First-principles data

compound, space group, system, method, remark, result
Ba3La4O9, R3, "Sc substituting for La (site 4 of 4), 1 in 8", r²SCAN+SOC, doubtful: it includes the strain energy of another functional's geometry, energy of substitution -0.94 eV
NbCoSi (001) surface, #129, 6.2 Å film, DFT (r2SCAN), -, workfunction 3.37 eV
La₂CoIr₅Rh₄, #71, -, DFT (PBEsol), -, DOS within ~0.4 eV of EF 1.316 states/eV per atom; spin polarisation of the electronic states near the Fermi level -11.76 %; largest atomic spin magnetic moment 1.124 μB
Ag4Hg2SiGeS6Te2, Pm, -, DFT (r2SCAN), -, hole effective mass mh* harmonically averaged over directions 0.732 m_0; Ag₂HgGeS₃Te–Ag₂HgSiS₃Te mixing energy (Cm endmembers as reference) 0.578 meV per atom
TiSnPtSe₆, #149, "free-standing 2D crystal, 4 layers", r²SCAN+rVV10, -, calculated VBM–CBM gap 0.52 eV
LaPTe, -, "(010) film, about 8 Å thick (on the ordered crystal's own axes), with S for the outermost Te", hybrid DFT (HSE06), -, electron affinity 3.70 eV
GaSiO3, P-31m, "(11-20) surface, 4.7 Å film", HSEsol, "doubtful: the cells may differ in a second way, such as a distortion that only some of them made, so their differences needn't come from the stated change", calculated VBM–CBM gap 4.75 eV
PtPd₄Cu₄, #139, -, DFT (PBEsol), -, V/N 13.3 A^3/atom
Mn₂CoAl, #216, "Hf substituting for Mn (Hf_{Mn}) (next to 4 Co and 4 Mn), 1 in 16", DFT (r2SCAN), -, cell spin magnetic moment 61 μB; largest atomic spin magnetic moment 3.734 μB
ordered Cd₀.₆Hg₀.₄S₀.₂Te₀.₈ (112̄0) surface, #160, 6.8 Å film, DFT (PBEsol), -, electron affinity 3.99 eV
RhNiAl₂, #123, -, hybrid DFT (HSE06), -, DOS within ~0.4 eV of EF 0.351 states/eV per atom
Ta2Rh3, Fdd2, -, DFT (PBEsol), -, DOS within ~0.4 eV of EF 0.662 states/eV per atom
Sr₂Rh₃Sb₄ (001) surface, #69, 19.9 Å film, HSEsol, doubtful: it includes the strain energy of another functional's geometry, surface energy σ 0.26 J m-2
K₂BaCd₂Te₄ (010) surface, #12, 6.9 Å film, HISS, -, calculated Eg (direct) 0.740 eV
MgFeIr₂, #123, "neutral Fe antisite on the Ir site (Fe_{Ir}), 32-atom cell", AM05, -, DOS within ~0.4 eV of EF 0.927 states/eV per atom; spin polarisation of the electronic states near the Fermi level -1.01 %; cell spin magnetic moment 2.074 μB; largest atomic spin magnetic moment 2.274 μB
NpPd2Si2, I4/mmm, -, PBEsol+SOC, not the ground state, DOS within ~0.2 eV of EF 1.532 states/eV per atom; largest atomic spin magnetic moment 3.111 μB; maximum absolute m_orb over all atomic sites 3.478 μB